compound, symmetry, system, method, remark, result
orthorhombic Lu1 O4 Pa1, Pmmn, -, DFT-r2SCAN, -, shear elastic modulus 91 GPa; elastic modulus (E) 238 GPa
orthorhombic Al11 Ir7 Os3, Cmmm, -, DFT-r2SCAN, -, E_hull (compound itself excluded from the hull) 19 meV per atom; E_coh per atom 6.30 eV atom⁻¹; density of states at the Fermi level 0.15 per eV per atom
tetragonal La4 Ru1, I4_1/amd, (001) face, DFT-r2SCAN, -, surface formation energy 0.77 J/m^2
rhombohedral N6 Re10 Ti1 V1, R3m, -, DFT-r2SCAN, -, ΔEf -0.41 eV atom⁻¹
cubic Mg1 Ni4 Zr1, F-43m, "(311) face, no spin", DFT-r2SCAN, -, surface formation energy 2.14 J/m^2
hexagonal strontium digermanide (SrGe2), P6_3mc, -, DFT-HSE06, -, computed bandgap energy 0.00 eV
triclinic Mg1 Ni1 Pt4 Zn4, P-1, (001) face, "PET-MAD, on structures that it relaxed and DFT didn't", "on the PtZn side of (001), next to Pt", "activation energy for H2* dissociation (ML potential energies and geometries) 0.00 eV; transition-state energy for H2 dissociation (MLIP energies and geometries) -0.08 eV; dissociative adsorption energy of H2 with fragments on neighboring sites, relaxed and evaluated with a machine-learned potential -0.72 eV"
Li3Ta8Co8Ga3Sn5, R3m, -, DFT-r2SCAN, -, ΔEf -0.25 eV atom⁻¹